Compound	System	Functional	Remark	Lower limit of log10 of the uptake rate on Cu(111) over that on SiOCH (150 °C)	Lower limit of log10 of the uptake rate on Cu(111) over that on SiOCH (250 °C)	Lower limit of log10 of the uptake rate on Cu(111) over that on SiOCH (350 °C)	Upper limit of log10 of the uptake rate on Cu(111) over that on SiOCH (150 °C)	Upper limit of log10 of the uptake rate on Cu(111) over that on SiOCH (250 °C)	Upper limit of log10 of the uptake rate on Cu(111) over that on SiOCH (350 °C)
bare Cu(111) versus methylated amorphous SiO2 (a model of SiOCH), with 2.8 Si-CH3 and 1.4 OH per nm²	initial uptake of bis(ethylcyclopentadienyl)ruthenium after the inhibitor (dimethylamino)trimethylsilane (100 Pa; a full layer wherever it stays), precursor at 10 Pa	transition-state theory on rev-vdW-DF2//r²SCAN+rVV10 (no better than guessing on published processes)	this method missed its lab check on sticking probabilities; first steps on ideal surfaces, not a film's selectivity; one patch of a glass that a learned potential made; the limits are for a further step that takes 1 s or no time; the slab may have a lower form; this approach missed its lab check on selectivity; uptake on Cu(111) may be too high	22.0	16.9	13.7	24.1	18.6	15.2